DFT (r2SCAN) run on TiC [Fm-3m], Cr migration by the interstitial mechanism finished: net Bader charge of the Cr atom in the transition state = 0.84 e, Cr magnetic moment at the saddle point = 0 Bohr magnetons, defect relaxation volume in the saddle-point configuration = 19.0 Å³, shortest Cr-C interatomic distance at the saddle point = 1.80 Å, shortest Cr-Ti interatomic distance at the saddle point = 1.95 Å
r²SCAN+rVV10 run on Si(110), with one H on each top Si atom, etch step Cl2(g) → Cl (on a further Si) + Cl (on the site's own Si and its neighbour Si), with the surface's Si-Si and Si-Si parted (the first reaction of Cl2 near the Si-Si back bond of (*Si)(*SiH)2SiCl), 1.25 nm² cell (remark: this method missed its lab check on barriers; a lower path may exist; another bond may react more easily) finished: intrinsic activation barrier (referenced to the adsorbed reactants) = 0.66 eV, ΔE‡ measured from the separated reactants = 0.46 eV, reverse barrier = 1.04 eV, overall reaction barrier, taken as the greatest climb from any state to one after it = 0.66 eV
rev-vdW-DF2 run on NH3 adsorbed on Ru(10-15) precovered with 1.8 PhEt per nm², 1.69 nm² cell, PhEt: ethylbenzene finished: shortest N–Ru bond length between adsorbate and surface = 2.21 Å, N–H bond length in the adsorbate = 1.02 Å
DFT (r2SCAN) run on fluorine-modified reconstructed m-HfO2(001), with O replaced by 2 F (0.9 per 100 Å²), recoil ejection of HfF from the surface, collective kick of the HfF unit (shared ligands in) along the surface normal, outward, 5 Hf–O and 1 F–Hf bonds to the surface, Hf at −1.20 Å relative to the highest atom, 1.06 nm² cell, 0 K (remark: not checked against measurements) finished: energy cost of removing a neutral HfF group with both fragment and surface held rigid = 22.39 eV
r²SCAN+rVV10 run on wurtzite AlN co-doped with Mg (8.33% of cation sites) and Ti (8.33% of cation sites), (0001) epitaxial film, +3% biaxial strain, alloy modeled by one Al40Mg4Ti4N48 SQS, polarization reversal of 48 formula units along the lowest path found without constraints (remark: not checked against measurements) finished: ΔEsw (switching barrier) = 66.7 meV per formula unit
r²SCAN ΔSCF on r²SCAN+rVV10 geometries run on hydroxylated α-Al2O3(0001) surface with 15.3 bridging OH groups per nm², O atom (in a molecule with no bond to the surface; bonded to H and C; accepting an H bond from O, donating an H bond to O) of intact adsorbed 2,2,6,6-tetramethyl-3,5-heptanedione (enol), 0.73 nm⁻² coverage (remark: not checked against measurements) finished: core-level O 1s binding-energy shift (relative to O bonded to H and C in gaseous Hthd) = -0.21 eV, initial-state part of the O 1s shift (relative to O bonded to H and C in gaseous Hthd) = 0.58 eV, final-state (screening) part of the O 1s shift (relative to O bonded to H and C in gaseous Hthd) = -0.79 eV
binary-encounter-Bethe (BEB) theory on G0W0 levels//ωB97X-D3(BJ) run on gaseous Pd(NH2)(acac), name: (acetylacetonato)(amido)palladium (remark: not checked against measurements) finished: total electron ionization cross section at 70 eV = 25.5 Å², total electron ionization cross section at 100 eV = 25.2 Å², total electron ionization cross section at 200 eV = 20.7 Å², total electron ionization cross section at 500 eV = 12.5 Å², total electron ionization cross section at 1000 eV = 7.66 Å²
rev-vdW-DF2 run on hydroxylated MgO(111), with 13.1 bridging OH per nm², band of the symmetric N-C stretch of CH3 bonded to N (3 modes per cell) at the reacting site after the step O-H* + Hf(NMe2)4 → O-Hf(NMe2)3* + HNMe2, supercell cross-section 0.9 nm² (remark: the product may have lower forms) finished: average interatomic distance in the bonds that stretch = 1.453 Å
binary-encounter-Bethe (BEB) theory on G0W0 levels//ωB97X-D3(BJ) run on gaseous MoCp2Br2, name: dibromobis(cyclopentadienyl)molybdenum (remark: not checked against measurements) finished: total electron ionization cross section at 50 eV = 39.1 Å², total electron ionization cross section at 70 eV = 40.1 Å², total electron ionization cross section at 100 eV = 38.0 Å², total electron ionization cross section at 200 eV = 29.2 Å², total electron ionization cross section at 500 eV = 16.8 Å², total electron ionization cross section at 1000 eV = 10.1 Å²
DFT (r2SCAN) run on O_i near the Al2O3/GaAs(001) interface with Ga termination, 1.4 Å into the amorphous Al2O3 from interface 2, the lower cation-terminated (001) face of GaAs against Al2O3, bonded to 1 Al + 1 O at charge 0, bonded to 1 Al + 1 Ga at charge -2 (remark: one site in one model; one charge is only metastable; the same calculation in HSE06 missed its lab check) finished: Et − Ev (0/-2), GaAs = -0.65 eV
hybrid DFT (HSE06) run on oxygen-vacancy–nitrogen complex near the interface of an amorphous HfO2 film on amorphous InGa3Zn2O8, 0.1 Å into the a-HfO2 from interface 2 (remark: one site in one model; the defect moves or rebonds away from this site; a lower structure may be missing; the passivant doesn't stay bonded at the defect; includes a wider rearrangement of the stack; its depth differs with its charge; not checked against measurements) finished: binding energy of N relative to a free N atom (positive if bound), Fermi level at the VBM of amorphous InGa3Zn2O8 = 7.13 eV
DD-PBE0 on HSE06 geometries run on hexagonal GaN, Ga-site Fe adjacent to Ga-site Zn (Fe_Ga–Zn_Ga), charge 0, spin 2, about C1 symmetry, nucleus: Zn with 4 N at 1.99 to 2.13 Å, part of the defect, 3.19 Å from the atom with the most spin (remark: the isotropic part lacks core polarization) finished: isotropic hyperfine coupling constant of ⁶⁷Zn = 5.78 MHz, Zn-67 anisotropic HFCC A_dip (A∥ = A_iso + 2A_dip) = -0.35 MHz
HSE06-D3(BJ) run on (101)-oriented alpha-cristobalite SiO2 with 4.9 Q3 Si-OH surface sites per nm², band of the Hf-Cl stretch of Cl bonded to Hf (2 modes per cell) at the reacting site after the step O-HfCl3* + H2Se → O-HfCl2(SeH)* + HCl (earlier: HfCl4 binds at O-H and loses Cl as HCl), supercell cross-section 1.6 nm² (remark: such values missed their lab check in r2SCAN+rVV10; the product may have lower forms; less sure, as it couples to atoms that were held) finished: intensity-weighted band centre (harmonic) = 359 1/cm
RPBE ΔSCF on r²SCAN+rVV10 geometries run on bare Rh(111), Ru atom (bonded to H and 6 C, and to 3 Rh of the surface) of intact adsorbed Ru(EtCp)2, coverage 1.01 per nm² (remark: its lab check passed, but had no case like this; partly dissociated, with a bond stretched by over 18%; its calibration, in a metal, may not carry over; less sure for a transition metal in a compound) finished: binding energy of the Ru 3d5/2 photoemission line (zero at the Fermi level, calibrated using one measured line) = 279.65 eV
DFT (r2SCAN) run on non-crystalline In–Ga–Zn oxide with [In]:[Ga]:[Zn] = 5:1:3, O atom (bonded to 2 In, 1 Ga and 1 Zn; 2.46 Å from the defect) at an O vacancy with one H 3.0 Å away (charge -1; as H on metal; the missing O was bonded to 1 Ga and 2 Zn; the metals nearest to the vacant site are Ga at 1.6 Å, Zn at 1.7 Å, Zn at 2.0 Å, Zn at 3.0 Å and Zn at 3.2 Å) (remark: not checked against measurements; a learned potential made the glass; it may ionize in a larger cell; metals trap two of the electrons, and in HSE06 such forms are almost never as stable as charge +1; without the cell's charged background, about 0.2 eV higher per unit of positive charge; with the core hole its sign may differ) finished: initial-state ΔBE(O 1s) vs. the O mean in the defect-free film = -0.02 eV, ΔEB(O 1s, initial state) with respect to the same site in the defect-free cell = 0.01 eV
DFT (r2SCAN) run on diffusion of the Co vacancy along the coincidence interface of Si-terminated CoSi2(111) with N-terminated wurtzite AlN(000-1), 9:13 coincidence cell, rotation angle 13.9°, AlN strained by 0.7% and 0.7% (remark: this method missed its lab check; an idealized interface) finished: energy barrier to migration along [1-21] = 2.26 eV, lowest activation energy for migration along the boundary minus that in the bulk = -0.37 eV, migration barrier in the easiest direction minus the bulk's, plus the segregation energy = -1.63 eV